{"formula": "β-Si3N4(0001) with 6.0 NH2 and 6.0 NH per nm²", "case": "surface N atom (bonded to H and Si, and to Ti of the adsorbate; donating an H bond to N; 0.1 Å above the adsorbate-free surface's top heavy atom) beside the adsorbed product of the step N-H* + Ti(OiPr)4 → N-Ti(OiPr)3* + iPrOH, coverage 0.67 per nm²", "xc": "PBEsol ΔSCF on r²SCAN+rVV10 geometries", "remark": "its lab check passed, but had no case like this; the product may have lower forms", "E_B(N 1s) (adsorbate-free surface E_vac = 0, calibrated to one experimental line) [eV]": 400.89, "ΔBE(N 1s) vs. the substrate peak [eV]": 0.33}
{"formula": "α-cristobalite SiO2(101) with 4.9 single silanols per nm²", "case": "N atom (in C10H24MoN3; bonded to 2 C and Mo) of the adsorbed product of the step O-H* + Mo(NtBu)2(NMe2)2 → O-Mo(NtBu)2(NMe2)* + HNMe2, coverage 0.61 per nm²", "xc": "HSE06 ΔSCF on r²SCAN+rVV10 geometries", "remark": "its lab check passed, but had no case like this; the product may have lower forms", "E_B(N 1s) (adsorbate-free surface E_vac = 0, calibrated to one experimental line) [eV]": 404.01}